Simulation summary

r2SCAN+rVV10 run on bilayer of WSSe (S-W-Se from the bottom) on MoSSe (S-Mo-Se from the bottom) with its upper layer shifted 5/6 of the cell's long diagonal from AbA AbA stacking, sites lettered from the bottom, anions in capitals, strained to a common lattice, AbA BcB is at 1/3 (remark: not checked against measurements) finished: energy measured from that of the AbA BcB registry = 45.16 meV per unit cell, interlayer separation measured between the facing planes of atoms = 3.544 angstrom, potential step (top vacuum minus bottom vacuum) = 1426.4 mV
r2SCAN+rVV10 run on a-SiOCN containing 11 at.% H (Si40O40N18C10H14 cell), reaction Si-O + HF → Si-F + H-O of one molecule with one Si-O bond, at one 1.62 Å bond picked as typical, with the attacked Si bonded to 3 O and 1 N, and the leaving O to 2 Si at an angle of 120° to the bond, before the molecule comes (remark: the glass is a bond-switching model) finished: net atomic charge on the attacked Si (Bader) = 3.21 e, net Bader charge on the departing O = -1.64 e
LAK + Boltzmann transport with a constant mean free path run on orthorhombic NiLuGe in Pnma, DFT-r2SCAN optimised structure, b_0 < a_0 < c_0 (remark: not checked against measurements) finished: transverse ordinary magnetoresistance Δρ/ρ_0 (three-axis mean, B × mean free path = 100 T·nm) = 2.1 %, transverse ordinary magnetoresistance Δρ/ρ_0 (three-axis mean, B × mean free path = 1000 T·nm) = 42 %, longitudinal Lorentz-force magnetoresistance Δρ/ρ_0 (three-axis mean, B × mean free path = 100 T nm) = 1.3 %, longitudinal Lorentz-force magnetoresistance Δρ/ρ_0 (three-axis mean, B × mean free path = 1000 T nm) = 22 %
DFT-HSE06 run on corundum (aluminum(III) oxide), Ru(Al) center, total magnetic moment 2 μB for q = +1 and 1 μB for q = 0 (remark: such values missed their lab check) finished: emission FWHM at 0 K for electron capture in charge state +1 = 0.72 eV, emission bandwidth at 0 K for hole capture by a center of charge 0 = 0.69 eV